Q: What does PBEsol give for Sn substituting for Bi in TlCu2BiCl6 in R-3 (1 in 4)?
A: The substitution energy E_sub is 0.2 eV.

Q: What does HSE06 give for the S(Cl) defect (site 1 of 2) in ordered RbCl₀.₇₅Br₀.₂₅ in I4/mmm (site fraction 1/15) (remark: doubtful)?
A: The highest spin moment of any atom is 0.870 μ_B.

Q: What does PBEsol give for the (101) surface of TiNiSi2 in P4/nmm (9.8 Å film)?
A: The calculated bandgap is 0.0 eV.

Q: What does HSE06 give for ordered MgSe₀.₅Te₀.₅ in I-42d?
A: The a is 6.205 Å, the lattice parameter c is 12.35 Å, the density ρ is 3.564 g/cm3, the average nearest-neighbor distance is 2.638 Å and the mean nearest-neighbour (NN) distance of selenium for a coordination number of 4 is 2.589 Å.

Task: estimate the HSE06 result for AgBO₂ in C2/m.
Answer: calculated largest eigenvalue gap in the neighborhood of the Fermi level 3.245 eV and calculated electronic gap between occupied and empty levels 3.245 eV

Q: What does HSE06 give for Zr₅V₂C₂N₅ in P1?
A: The electronic DOS in a window of about ±0.4 eV centered on the Fermi energy is 0.270 states/eV per atom.

Q: What does PET-OMat-S (machine-learned potential) give for the (100) surface of ScNi₂P₂ in I4/mmm (7.4 Å thick film)?
A: The E_surf is 1.5 J m-2.

Task: estimate the SOGGA result for the Al(Si) defect in CdSiAs₂ in P-4m2 (site fraction 1/8).
Answer: electronic DOS in a window of about ±0.4 eV centered on the Fermi energy 0.247 states/eV per atom

Q: What does PBEsol give for the Ga(P)⁰ defect in ordered Ga₀.₂Al₀.₈P₀.₈As₀.₂ in I-4 (cell size N_atoms = 40)?
A: The calculated electronic gap between occupied and empty levels is 0.030 eV.

Q: What does r2SCAN give for the (110) surface of VPd in Pnma (9.8 Å thick film) (remark: doubtful: the cells may be in different spin or electronic states, so their differences needn't come from the stated change)?
A: The work function is 4.0 eV.

Q: What does r2SCAN give for the (11-20) surface of CoPt3 in R-3m (4.1 Å film)?
A: The magnetic moment is 1.0 μB/atom.

Task: estimate the SG4 result for BaSeAsPO₈ in Cm (remark: doubtful).
Answer: hole conductivity effective mass (directional harmonic mean) 3.021 m_0